{"formula": "LaY4As5", "sg": "C2/m", "xc": "BLYP", "density of states within about 0.2 eV of the Fermi level [states/eV per atom]": 0.095}
{"formula": "La2YNi2B2N3", "sg": "I4/mmm", "case": "(100) surface, 3.6 Å film", "xc": "vdW-DF2", "remark": "doubtful", "density of states within about 0.2 eV of the Fermi level [states/eV per atom]": 0.450}
{"formula": "Sc2ZrNiAu2Al3", "case": "(010) surface slab, approximately 12 Å in thickness, {10-10}-oriented with respect to the parent hexagonal axes", "xc": "HSE06", "density of states within about 0.2 eV of the Fermi level [states/eV per atom]": 0.453}
{"formula": "ZrTiSn(100) surface", "sg": "I4/mmm, No. 139", "case": "4.0 Å slab", "xc": "PBEsol", "density of states within about 0.2 eV of the Fermi level [states/eV per atom]": 1.649, "spin polarisation near the Fermi level [%]": 12.64}
{"formula": "PdAu3In(001) surface", "sg": "Cmcm, No. 63", "case": "7.9 Å slab", "xc": "r²SCAN", "density of states within about 0.2 eV of the Fermi level [states/eV per atom]": 0.323}
{"formula": "Zn2ZrGe2", "sg": "Cmcm", "case": "(110) surface, 11.2 Å film", "xc": "r2SCAN+D3(BJ)-ATM", "density of states within about 0.2 eV of the Fermi level [states/eV per atom]": 0.363}
{"formula": "SrLa3Zn2(101) surface", "sg": "P4/mmm, No. 123", "case": "14.5 Å slab", "xc": "HSE06", "density of states within about 0.2 eV of the Fermi level [states/eV per atom]": 0.844}
{"formula": "ScTa2Ru", "sg": "Immm, No. 71", "xc": "r²SCAN", "density of states within about 0.2 eV of the Fermi level [states/eV per atom]": 0.730, "mean Fermi velocity [10⁵ m/s]": 3.934}
{"formula": "Nb4VGa3", "sg": "I4/mcm", "case": "(101) surface, 11.1 Å film", "xc": "r2SCAN+SOC", "density of states within about 0.2 eV of the Fermi level [states/eV per atom]": 0.824}
{"formula": "CaYSeS(11-20) surface", "sg": "R3m, No. 160", "case": "9.9 Å slab", "xc": "LDA", "density of states within about 0.2 eV of the Fermi level [states/eV per atom]": 0.531}
{"formula": "Ta2NbWC2", "sg": "P3m1", "xc": "PBEsol", "density of states within about 0.2 eV of the Fermi level [states/eV per atom]": 0.320, "shear modulus (Hill average) [GPa]": 148.5, "Young's modulus (Hill average) [GPa]": 377.8, "elastic constant C11 [GPa]": 498.8, "elastic constant C12 [GPa]": 162.4, "elastic constant C13 [GPa]": 164.3}
{"formula": "ScAgZnAl(110) surface", "sg": "F-43m, No. 216", "case": "4.5 Å slab", "xc": "LDA", "density of states within about 0.2 eV of the Fermi level [states/eV per atom]": 0.986}
{"formula": "ThNiSi(110) surface", "sg": "I4_1md, No. 109", "case": "5.7 Å slab", "xc": "r²SCAN", "density of states within about 0.2 eV of the Fermi level [states/eV per atom]": 0.858}
{"formula": "TaAu2Cu", "case": "(110) surface slab, ≈8-Å-thick layer", "xc": "HSE06", "density of states within about 0.2 eV of the Fermi level [states/eV per atom]": 0.565}
{"formula": "ScRuIn", "sg": "P-62m", "case": "(10-10) surface, 17.5 Å film", "xc": "PBEsol", "density of states within about 0.2 eV of the Fermi level [states/eV per atom]": 0.692}
{"formula": "Pd4Si", "sg": "P4/nbm, No. 125", "xc": "HISS", "density of states within about 0.2 eV of the Fermi level [states/eV per atom]": 0.296}